Task: estimate the HSE06 hybrid DFT result for orthorhombic TaNb₂Mo₃ (space group Cmm2).
Answer: density of states within about 0.2 eV of the Fermi energy 0.596 states/eV per atom

Q: What does SevenNet-0 (machine-learned potential) give for the (112̄0) facet of rhombohedral ScInSe₂ (space group R3m) (3.8 Å thick film)?
A: The surface energy σ is 0.3 J/m^2.

Task: estimate the HSE06 hybrid DFT result for the (100) facet of tetragonal ScTiTaO₆ (space group P4₂nm) (4.7 Å thick film).
Answer: CBM depth below vacuum 3.9 eV

Q: What does r2SCANh give for thoreaulite (Ta₂SnO₆)?
A: The theoretical largest energy gap near the Fermi level is 3.030 eV and the theoretical E_gap (HOMO-LUMO) is 3.030 eV.

Q: What does r2SCAN meta-GGA give for the (112̄0) facet of hexagonal ZnMoN₂ (space group P6₃/mmc) (4.3 Å thick film)?
A: The CBM depth below vacuum is 4.1 eV.

Q: What does AM05 give for hexagonal FeCo₄ (space group P6̄m2)?
A: The density of states within about 0.4 eV of the Fermi energy is 1.349 states/eV per atom, the spin polarization around the Fermi energy is -13.58 % and the highest spin magnetic moment among all atomic sites is 1.754 Bohr magnetons.

Task: estimate the r2SCAN meta-GGA result for Pt substituting for Ni in ScNi2B (space group P3212) (1 in 18).
Answer: lattice parameter a 4.865 Å, length of lattice vector c 7.140 Å, ⟨dNN⟩ (dopant site, 2-fold coordination) 2.052 Å and ΔV_atom/V_atom 1.404 %

Q: What does GGA-PBEsol give for the (0001) surface of Mg2In7 (space group P-31m) (14.4 Å film) (remark: doubtful)?
A: The density of states within about 0.2 eV of the Fermi energy is 0.405 states/eV per atom.

Q: What does r2SCAN+SOC give for a Sb substitutional on S (Sb_S) (4-fold site) in monoclinic TiVS₃ (space group P2₁/m) (1 out of 18)?
A: The density of states within about 0.4 eV of the Fermi energy is 0.627 states/eV per atom.

Task: estimate the r2SCAN-L result for tetragonal IrAu₈ (space group I4/mmm) (remark: doubtful: it includes the strain energy of another functional's geometry).
Answer: ΔEf 0.2 eV/atom

Task: estimate the r2SCAN meta-GGA result for the (100) facet of tetragonal Fr₂AsOF₅ (space group I4mm) (12.7 Å thick film) (remark: doubtful: the cell isn't fully relaxed).
Answer: CBM depth below vacuum 2.2 eV

Q: What does r2SCAN+D4 give for a neutral vacant P site (Va_P) (site 3 of 4) in trigonal In₈P₄As₃Sb (space group P3m1) (supercell of 48 atoms) (remark: doubtful: the moment doesn't fit the electron count, so bands are partly filled on this k-mesh)?
A: The total magnetization of the cell is 0.501 Bohr magnetons and the highest spin magnetic moment among all atomic sites is 0.045 Bohr magnetons.

Task: estimate the GGA-PBEsol result for a neutral vacant I site (Va_I) (5-fold site) in vacancy-ordered double perovskite Rb₂TeI₆ (space group P4/mnc) (supercell of 36 atoms).
Answer: total magnetization of the cell 1 Bohr magnetons and highest spin magnetic moment among all atomic sites 0.354 Bohr magnetons

Task: estimate the r2SCAN meta-GGA result for a S substitutional on N (S_N) (site 2 of 6) in trigonal In₂AlN₃ (space group P3m1) (1 out of 18).
Answer: lattice parameter a 3.419 Å, length of lattice vector c 17.00 Å, ⟨dNN⟩ (dopant site, 4-fold coordination) 2.485 Å and ΔV_atom/V_atom 3.556 %

Q: What does PET-OMat-S (machine-learned potential) give for Mg9Si5 (space group P63/m)?
A: The ΔEf is -0.1 eV/atom.

Q: What does PET-MAD-S 1.6 (machine-learned potential) give for the (101) surface of LaGa6 (space group P4/nbm) (9.4 Å film) (remark: doubtful)?
A: The surface energy σ is 0.8 J/m^2.

Q: What does EAM (force field) give for monoclinic Ni₄Au₂Cu₃ (space group C2/m)?
A: The θD from the mean sound velocity is 256.0 K.

Q: What does r2SCAN meta-GGA give for a neutral native Sn interstitial (Snᵢ) in rhombohedral ZrTi₆Sn₄ (space group R3̄m) (33-atom supercell, elemental reference states)?
A: The E_form is 3.4 eV.

Q: What does GGA-PBEsol give for the (10-10) surface of Pd3Au3Ag (space group P63/m) (12.9 Å film)?
A: The surface energy σ is 1.5 J/m^2.

Task: estimate the GGA-PBEsol result for Nb substituting for Ti in TiOsRuSi (space group F-43m) (25% Nb).
Answer: density of states within about 0.4 eV of the Fermi energy 0.626 states/eV per atom

Task: estimate the DFT-LDA result for a Hg substitutional on In (Hg_In) (3-fold site) in orthorhombic IrIn₃ (space group Cmcm) (1 out of 18).
Answer: density of states within about 0.4 eV of the Fermi energy 0.394 states/eV per atom

Q: What does GGA-PBEsol give for orthorhombic Ta₃NbRu₆ (space group Amm2)?
A: The density of states within about 0.4 eV of the Fermi energy is 0.708 states/eV per atom and the Ta₂Ru₃–Nb₂Ru₃ mixing energy (I4/mmm endmembers as reference) is -0.158 meV per atom.

Task: estimate the GGA-PBEsol result for an Ag substitutional on Pd (Ag_Pd) (site 1 of 2) in D022 VPd₃ (1 out of 24) (remark: doubtful).
Answer: density of states within about 0.4 eV of the Fermi energy 0.834 states/eV per atom, spin polarization around the Fermi energy 12.64 %, total magnetization of the cell 2.204 Bohr magnetons and highest spin magnetic moment among all atomic sites 0.969 Bohr magnetons

Q: What does GGA-PBEsol give for the (110) surface of Ti3Fe2Pd (space group P4/mmm) (4.1 Å film)?
A: The density of states within about 0.2 eV of the Fermi energy is 0.941 states/eV per atom.

Q: What does r2SCAN meta-GGA give for monoclinic BaSr₃N₂FBr (space group P2/m) (remark: doubtful)?
A: The electron band mass is 0.59 m_e.

Task: estimate the r2SCAN+D3(BJ) result for Mo substituting for W (site 3 of 3) in W3ReSe8 (space group Pmm2) (1 in 6) (remark: doubtful: the average over energy may be far from the value at the Fermi level itself, and can even change the other way).
Answer: density of states within about 0.4 eV of the Fermi energy 0.212 states/eV per atom

Q: What does DSH give for a Zr substitutional on Sc (Zr_Sc) in orthorhombic Sc₂InF₇ (space group Cmmm) (1 out of 8)?
A: The theoretical largest energy gap near the Fermi level is 3.534 eV, the theoretical E_gap (HOMO-LUMO) is 2.784 eV, the total magnetization of the cell is 1 Bohr magnetons and the highest spin magnetic moment among all atomic sites is 0.538 Bohr magnetons.

Q: What does r2SCAN meta-GGA give for the (010) surface of CsZnInP2 (space group C2/m) (6.2 Å film)?
A: The theoretical direct band gap is 0.187 eV.

Q: What does r2SCAN+SOC give for a Zn substitutional on Al (Zn_Al) (site 3 of 5) in rhombohedral Mo₂PtAl₉ (space group R3) (1 out of 36)?
A: The ΔE_sub is 0.6 eV.

Q: What does r2SCAN meta-GGA give for La substituting for Ti (7-fold site) in Ti5Se4 (space group I4/m) (6.67% La)?
A: The density of states within about 0.4 eV of the Fermi energy is 0.757 states/eV per atom.

Q: What does r2SCAN+SOC give for the (101̄0) facet of rhombohedral BaRh₂In (space group R3̄m) (8.0 Å thick film)?
A: The density of states within about 0.2 eV of the Fermi energy is 0.579 states/eV per atom.

Q: What does sX-LDA give for a (010) film of Sr2Zn3O5 (about 8 Å thick (on the ordered crystal's own axes), with Hg for the outermost Zn)?
A: The theoretical band-gap energy is 1.9 eV.